Simulation summary

Task: estimate the binary-encounter-Bethe (BEB) theory on Hartree-Fock orbitals with an ωB97M-V threshold result for gaseous Nb(tBu)F4 (name: (tert-butyl)tetrafluoroniobium) (remark: not checked against measurements).
Answer: total electron-impact ionization cross section at 10 eV 0.00228 Å², total electron-impact ionization cross section at 12 eV 0.235 Å², total electron-impact ionization cross section at 15 eV 0.733 Å², total electron-impact ionization cross section at 20 eV 3.15 Å², total electron-impact ionization cross section at 30 eV 8.56 Å² and total electron-impact ionization cross section at 50 eV 14.0 Å²

Task: estimate the binary-encounter-Bethe (BEB) theory on G0W0 levels//ωB97X-D3(BJ) result for gaseous CClI3 (name: chlorotriiodomethane) (remark: not checked against measurements).
Answer: total electron-impact ionization cross section at 10 eV 0.277 Å², total electron-impact ionization cross section at 12 eV 2.37 Å², total electron-impact ionization cross section at 15 eV 6.21 Å², total electron-impact ionization cross section at 20 eV 11.7 Å², total electron-impact ionization cross section at 30 eV 18.0 Å² and total electron-impact ionization cross section at 50 eV 21.7 Å²

Task: estimate the binary-encounter-Bethe (BEB) theory on G0W0 levels//ωB97X-D3(BJ) result for gaseous SnMe3(CH2tBu) (name: trimethyl(neopentyl)tin) (remark: not checked against measurements).
Answer: total electron-impact ionization cross section at 10 eV 0.107 Å², total electron-impact ionization cross section at 12 eV 1.13 Å², total electron-impact ionization cross section at 15 eV 4.17 Å², total electron-impact ionization cross section at 20 eV 11.2 Å², total electron-impact ionization cross section at 30 eV 20.8 Å² and total electron-impact ionization cross section at 50 eV 28.0 Å²

Q: What does binary-encounter-Bethe (BEB) theory on G0W0 levels//ωB97X-D3(BJ) give for gaseous MgCpPh (name: (cyclopentadienyl)(phenyl)magnesium) (remark: not checked against measurements)?
A: The total electron-impact ionization cross section at 10 eV is 1.00 Å², the total electron-impact ionization cross section at 12 eV is 2.87 Å², the total electron-impact ionization cross section at 15 eV is 6.41 Å², the total electron-impact ionization cross section at 20 eV is 12.8 Å², the total electron-impact ionization cross section at 30 eV is 21.7 Å² and the total electron-impact ionization cross section at 50 eV is 28.4 Å².

Q: What does binary-encounter-Bethe (BEB) theory on G0W0 levels//ωB97X-D3(BJ) give for gaseous WH2Cl3 (name: trichlorodihydridotungsten) (remark: not checked against measurements; a structure keeps a stray imaginary mode)?
A: The total electron-impact ionization cross section at 10 eV is 0.130 Å², the total electron-impact ionization cross section at 12 eV is 0.506 Å², the total electron-impact ionization cross section at 15 eV is 2.43 Å², the total electron-impact ionization cross section at 20 eV is 6.65 Å², the total electron-impact ionization cross section at 30 eV is 11.9 Å² and the total electron-impact ionization cross section at 50 eV is 15.7 Å².